Relaxed structures from a DFT study of the recoil ejection of F from the surface of a rearranged form of bare monoclinic HfO2(001), then modified (O replaced by 2 F: 5.7 per nm²)

They can include metastable forms, forms that only their symmetry keeps from distorting, and reference structures, such as a clean host or a free molecule. Many lattices were held, and may come from another functional. Learned potentials proposed many of the starting structures, and made any amorphous part.

A slab (12 F, 32 Hf and 58 O atoms), relaxed in r2SCAN with the first 24 atoms held:
102
Lattice="10.179 0 0 0 10.3684 0 0 0 24.9" pbc="T T F"
O 4.043 3.686 2
O 9.132 3.686 2
O 4.043 8.87 2
O 9.132 8.87 2
O 1.29 1.035 2.263
O 6.38 1.035 2.263
O 1.29 6.219 2.263
O 6.38 6.219 2.263
Hf 2.806 4.949 2.895
Hf 7.896 4.949 2.895
Hf 2.806 10.133 2.895
Hf 7.896 10.133 2.895
Hf 0.106 2.399 3.099
Hf 5.196 2.399 3.099
Hf 0.106 7.583 3.099
Hf 5.196 7.583 3.099
O 1.55 3.67 3.667
O 6.64 3.67 3.667
O 1.55 8.854 3.667
O 6.64 8.854 3.667
O 3.633 1.3 3.998
O 8.723 1.3 3.998
O 3.633 6.484 3.998
O 8.723 6.484 3.998
O 3.928 3.976 4.56
O 9.004 3.981 4.574
O 3.927 9.168 4.569
O 9.006 9.165 4.579
O 0.855 1.614 5.009
O 5.944 1.617 5.015
O 0.855 6.803 5.007
O 5.947 6.803 5.006
Hf 2.484 2.802 5.438
Hf 2.481 7.992 5.443
Hf 7.561 2.815 5.461
Hf 7.559 8.003 5.465
Hf 4.752 0.219 5.833
Hf 9.829 0.227 5.825
Hf 4.761 5.397 5.816
Hf 9.822 5.417 5.815
O 1.239 4.189 6.238
O 1.244 9.379 6.248
O 6.345 4.186 6.278
O 6.348 9.39 6.275
O 3.176 1.29 6.74
O 3.178 6.463 6.722
O 8.246 6.468 6.741
O 8.251 1.29 6.765
O 3.599 3.813 7.098
O 8.697 3.813 7.134
O 3.594 8.997 7.11
O 8.695 8.998 7.142
O 0.402 0.944 7.692
O 5.513 0.961 7.714
O 0.401 6.132 7.683
O 5.527 6.139 7.67
Hf 2.047 4.94 8.006
Hf 2.041 10.11 8.045
Hf 7.205 4.987 8.077
Hf 7.197 10.154 8.084
Hf 4.33 7.549 8.443
Hf 4.301 2.38 8.463
Hf 9.377 2.372 8.501
Hf 9.399 7.568 8.524
O 5.936 8.75 8.848
O 0.847 3.523 8.876
O 5.9 3.616 8.906
O 0.867 8.713 8.885
O 2.742 6.451 9.34
O 2.725 1.271 9.386
O 7.854 6.489 9.421
O 7.793 1.355 9.451
O 3.161 3.928 9.629
O 8.285 3.955 9.697
O 3.222 9.084 9.664
O 8.27 9.181 9.719
O 5.089 6.815 10.331
O 0.038 1.569 10.371
O 5.036 1.709 10.386
O 0.033 6.776 10.379
Hf 1.684 2.756 10.637
Hf 6.726 2.846 10.638
Hf 1.712 7.905 10.743
Hf 6.667 8.123 10.709
Hf 3.904 0.1 10.985
Hf 3.759 5.433 10.956
Hf 8.928 5.459 11.216
Hf 8.953 0.244 11.274
F 0.292 4.068 11.383
F 0.303 9.25 11.421
F 5.37 4.231 11.513
O 5.442 9.442 11.469
F 7.324 1.346 11.928
F 7.287 6.529 11.88
O 2.595 6.609 11.904
F 2.615 1.421 11.95
F 2.72 3.915 12.035
F 7.774 3.885 12.096
F 2.667 9.261 12.095
F 7.922 9.025 12.162
F 9.551 5.92 12.941
F 9.626 0.773 12.963
